r2SCAN-D4//ωB97X-D3(BJ) run on the gas-phase protolysis Si(CH3)2(N(CH3)2)(OH) + H2O → Si(CH3)(N(CH3)2)(OH)2 + CH4 finished: enthalpy of reaction at 298 K = -120.2 kJ/mol
ωB97M-V//ωB97X-D3(BJ) run on the gas-phase protolysis Al(CH3)ClI + HI → AlClI2 + CH4 finished: enthalpy of reaction at 298 K = -125.9 kJ/mol, Gibbs free energy of reaction at 100 °C and 1 bar = -115.0 kJ/mol, Gibbs free energy of reaction at 200 °C and 1 bar = -111.9 kJ/mol, Gibbs free energy of reaction at 300 °C and 1 bar = -108.6 kJ/mol, Gibbs free energy of reaction at 400 °C and 1 bar = -105.1 kJ/mol
r2SCAN-D4//ωB97X-D3(BJ) run on gas-phase protolysis Ir(EtCp)(CO)2 + HI → IrI(CO)2 + EtCpH, EtCpH: 1-ethylcyclopentadiene (remark: the same calculation in ωB97M-V missed its lab check on transition metals' reaction enthalpies) finished: enthalpy of reaction at 298 K = 67.0 kJ/mol
PBE0-D3(BJ)//ωB97X-D3(BJ) run on protonolysis reaction TaH3Br2(g) + H2(g) → TaH4Br(g) + HBr(g) (remark: the same calculation in ωB97M-V missed its lab check on transition metals' reaction enthalpies) finished: enthalpy of reaction at 298 K = 195.1 kJ/mol
PW6B95-D3(BJ)//ωB97X-D3(BJ) run on gas-phase oxidative addition Rh(MeCp) + GeH4 → RhH(GeH3)(MeCp) (remark: the same calculation in ωB97M-V missed its lab check on transition metals' reaction enthalpies; a species has a lower, rearranged form; a species has a lower isomer) finished: enthalpy of reaction at 298 K = -164.4 kJ/mol
PBE0-D3(BJ)//ωB97X-D3(BJ) run on ligand-exchange pathway from IrHF5 + SiH4 to IrH2F4 + SiH3F in the gas phase (remark: not checked against measurements; a species has a lower, rearranged form; strong spin-orbit coupling is left out) finished: enthalpy of reaction at 298 K = -247.2 kJ/mol
CCSD(T)//ωB97X-D3(BJ) run on ligand-exchange pathway from PtH2F4 + AlH3 to PtH3F3 + AlH2F in the gas phase (remark: not checked against measurements; a species has a lower, rearranged form; strong spin-orbit coupling is left out) finished: enthalpy of reaction at 298 K = 63.2 kJ/mol
PBE0-D3(BJ)//ωB97X-D3(BJ) run on gas-phase protolysis MoO2(acac)2 + CH3OH → MoO2(CH3O)(acac) + Hacac, Hacac: acetylacetone (enol), acac: acetylacetonate (remark: the same calculation in ωB97M-V missed its lab check on transition metals' reaction enthalpies) finished: enthalpy of reaction at 298 K = 14.4 kJ/mol
PBE0-D3(BJ)//ωB97X-D3(BJ) run on the gas-phase silylation HfI4 + SiH2Cl2 → Hf(SiHCl2)I3 + HI (remark: not checked against measurements; an atom bridges the metal and another atom in the product) finished: enthalpy of reaction at 298 K = 170.6 kJ/mol
PW6B95-D3(BJ)//ωB97X-D3(BJ) run on ligand-exchange pathway from WBr5 + SiH2Cl2 to WBr4Cl + SiH2BrCl in the gas phase (remark: not checked against measurements; strong spin-orbit coupling is left out) finished: enthalpy of reaction at 298 K = 7.1 kJ/mol
ωB97M-V//ωB97X-D3(BJ) run on gas-phase protolysis Rh(Me-amd)(CO)2 + N2H4 → Rh(NH2NH)(CO)2 + HMe-amd, HMe-amd: N,N'-dimethylacetamidine, Me-amd: N,N'-dimethylacetamidinate (remark: this method missed its lab check on transition metals' reaction enthalpies) finished: enthalpy of reaction at 298 K = 39.2 kJ/mol, Gibbs free energy of reaction at 100 °C and 1 bar = 30.3 kJ/mol, Gibbs free energy of reaction at 200 °C and 1 bar = 26.9 kJ/mol, Gibbs free energy of reaction at 300 °C and 1 bar = 23.3 kJ/mol, Gibbs free energy of reaction at 400 °C and 1 bar = 19.5 kJ/mol
PBE0-D3(BJ)//ωB97X-D3(BJ) run on insertion reaction IrH(CO)4 + SiF2 → Ir(SiHF2)(CO)4 in the gas phase (remark: the same calculation in ωB97M-V missed its lab check on transition metals' reaction enthalpies) finished: enthalpy of reaction at 298 K = -187.6 kJ/mol